{"formula": "gas-phase protolysis NiCp2 + N2H4 → Ni(NH2NH)Cp + CpH", "xc": "PBE0-D3(BJ)//ωB97X-D3(BJ)", "remark": "the same calculation in ωB97M-V missed its lab check on transition metals' reaction enthalpies", "reaction enthalpy at 298 K [kJ/mol]": 108.7}
{"formula": "β-N4Si3", "sg": "P6_3/m, hexagonal", "case": "Ti-on-Si substitution (Ti_Si)", "xc": "HSE06", "remark": "this method missed its lab check on levels", "emission width at 300 K (hole capture at charge -1) [eV]": 0.68}